According to r2SCAN+U, ferric vanadate (C2/m) has a CBM effective mass of 4.20 m_e. According to r2SCAN+rVV10, K2CaCl4 (Pbam) has a CBM effective mass of 0.54 m_e. At the r2SCAN+rVV10 level, Rb3PaSe4 (Cmmm) shows a CBM effective mass of 7.90 m_e. According to r2SCAN+U+rVV10, Rb2CoCl5 (P2/m) has a CBM effective mass of 6.80 m_e. According to r2SCAN+rVV10, C22H40N10O8 (P-1) has a CBM effective mass of 9.90 m_e. At the r2SCAN+rVV10 level, C14H10N2 (P2_1/c) shows a CBM effective mass of 3.80 m_e. At the r2SCAN+rVV10 level, Tl2LaYS4 (P2/m) shows a CBM effective mass of 1.20 m_e. According to DFT-r2SCAN, 3C-aluminum nitride has a CBM effective mass of 0.38 m_e.